RPBE predicts that the Bi₂₉In₃₁O (001) surface (Cm) has a RPBE-calculated hydrogen adsorption energy ΔE_H* of 0.03 eV. r2SCAN+U gives Co₂Ni₇O₁₀ (P1̄) a calculated lowest direct bandgap of 2.20 eV.